pair of bare Cu(111) and, as its reference, amorphous SiO2 with 4.1 OH/nm², initial uptake of Hf(NO3)4 after the inhibitor acetic acid (100 Pa; a full layer wherever it stays), p_precursor = 10 Pa | transition-state theory on rev-vdW-DF2//r²SCAN+rVV10 (no better than guessing on published processes) (remark: this method missed its lab check on sticking probabilities; first steps on ideal surfaces, not a film's selectivity; one patch of a glass that a learned potential made; the slab has a lower form; this approach missed its lab check on selectivity; uptake on Cu(111) is rough) | log10[uptake rate on Cu(111) / uptake rate on SiO2] at 150 °C -0.5